First-principles data

Compound; Case; Functional; Remark; Result
regular Ga atom (as a self-trapping site) near the interface of amorphous SiO2 on amorphous InGaZnO4 (model 2); 6.1 Å into the amorphous InGaZnO4 from interface 2, at a site bonded to 4 O, Fermi level at the VBM of amorphous InGaZnO4; HISS; "one site in one model; not checked against measurements"; formation energy from the neutral site as built (charge 0) 0.00 eV
regular Si-Si bond site near the interface in model 2 of the SiO2/Si(001) stack; 0.7 Å into the Si from interface 1, at a site bonded to 1 O + 3 Si, Fermi level at the VBM of Si; DFT-HSE06; "one site in one model; not checked against measurements"; formation energy from the neutral site as built (charge 0) 0.00 eV
regular silicon-silicon bond near the interface of SiO2 on Si0.75Ge0.25(001) biaxially strained to match silicon; 1.6 Å into the Si0.75Ge0.25 from interface 1, at a site bonded to 1 O + 3 Si, Fermi level at the VBM of Si0.75Ge0.25; DFT-r2SCAN; "one site in one model; not checked against measurements"; "formation energy from the neutral site as built (charge +2) 1.87 eV; formation energy from the neutral site as built (charge +1) 1.32 eV; formation energy from the neutral site as built (charge 0) 0.00 eV"
ordinary carbon-carbon bond near the boundary between SiO2 and the polar faces of the 4H polytype of SiC (model 4); 1.1 Å into the 4H-SiC from interface 1, the Si face, (0001), of 4H-SiC against SiO2, at a site bonded to 1 C + 3 Si, Fermi level at the VBM of 4H-SiC; HISS; "one site in one model; the defect moves or rebonds away from this site; not checked against measurements"; "formation energy from the neutral site as built (charge +2) -0.59 eV; formation energy from the neutral site as built (charge +1) 0.64 eV"
a regular Ga atom (as a self-trapping site) near the interface of amorphous HfO2 on amorphous InGaZnO4; 6.4 Å into the amorphous InGaZnO4 from interface 1, at a site bonded to 4 O, Fermi level at the VBM of amorphous InGaZnO4; DFT-HSE06; "one site in one model; not checked against measurements"; formation energy from the neutral site as built (charge 0) 0.00 eV
regular O atom (as a self-trapping site) near the interface of amorphous HfO2 on amorphous In3GaZn2O8; 5.3 Å into the amorphous HfO2 from interface 2, at a site bonded to 2 Hf, Fermi level at the VBM of amorphous In3GaZn2O8; DFT-HSE06; "one site in one model; the carrier is trapped on other atoms nearby; not checked against measurements"; formation energy from the neutral site as built (charge +1) -0.68 eV